Simulation summary

crystal	space group	method	remark	E_mix (ref. WMo3 and WCo3, both P2/m) [meV/atom]
W2Co3Mo3	C2, #5	MACE-MPA-0 (machine-learned potential)	doubtful: the cell and its end members may not have kept one structure	150.5